CaGa₂SiN₄ in No. 121 by PET-OMat-S (machine-learned potential) → bulk modulus 141 GPa
BaCaHgBi₂(110) in No. 36, 9.4 Å thick film by hybrid DFT (HSE06) (remark: doubtful: it includes the strain energy of another functional's geometry) → surface energy 0.56 J/m²
Nb₂VW in No. 123 by hybrid DFT (HSE06) (remark: not the ground state; doubtful) → density of states within about 0.4 eV of the Fermi level 1.051 states/eV per atom
TaNb₃N₄O₄ in No. 5 by hybrid DFT (HSE06) (remark: doubtful: it includes the strain energy of another functional's geometry) → energy of mixing from TaNO and NbNO in the I41md structure -0.018 meV/atom
Nb2AsP in Cm, neutral P vacancy (site 2 of 2), 24-atom cell, from the pure elements by SevenNet-0 (machine-learned potential) → formation energy 3.09 eV
TaNbMo2Se8 in Cm by r2SCAN+D3(BJ) → density of states within about 0.4 eV of the Fermi level 0.505 states/eV per atom, energy of mixing from TaMoSe4 and NbMoSe4 in the C2/m structure 0.028 meV/atom
Ti₂AlC in No. 160 by HISS → density of states within about 0.2 eV of the Fermi level 0.246 states/eV per atom, mean Fermi velocity 5.682 10⁵ m/s
In₅Ga₂P₆As in No. 160, neutral V_In defect (site 1 of 5), 42-site supercell, all Δμ = 0 relative to the elemental phases by DFT (r2SCAN) (remark: doubtful) → formation energy 4.59 eV
AlP3, (10-11) film, about 10 Å thick, with Ga for the outermost Al by hybrid DFT (HSE06) (remark: doubtful: this k-mesh is coarse for a metal) → ionization potential 4.89 eV
KNaSn₂Cl₆ in No. 146, neutral K_Sn defect (6-fold site), supercell size: 30 atoms by DFT (r2SCAN) (remark: doubtful: the moment doesn't fit the electron count, so bands are partly filled on this k-mesh) → calculated widest gap near the Fermi level 2.455 eV, calculated gap between filled and empty levels 0.000 eV
Cd₂Zn₅HgS₂Te₆ in No. 38 by Stillinger-Weber (force field) → transverse speed of sound in a polycrystal 2.000 km/s, elastic Debye temperature 219.7 K
Ga₅PSb₄(100) in No. 44, 4.2 Å thick film by DFT (PBEsol) → surface energy 0.49 J/m²
Nb₄VSn₂(10-11) in No. 166, 8.0 Å thick film by DFT-LDA → net magnetic moment 0.04 μB per atom
Cs₂Li₃Br₅ in No. 12, Se_Br defect (4-fold site), 1 in every 15 substituted by hybrid DFT (HSE06) → lattice constant a 15.60 Å, lattice constant b 4.455 Å, lattice constant c 10.10 Å, mean distance from the doped site to its nearest neighbour 2.508 Å, change in volume per atom 0.152 %
NbZnGa(001) in No. 129, 13.6 Å thick film by r2SCAN+SOC → work function 4.25 eV
Ag₂HgSnSSe₃ in No. 8 by DFT-LDA → calculated gap between filled and empty levels 0.015 eV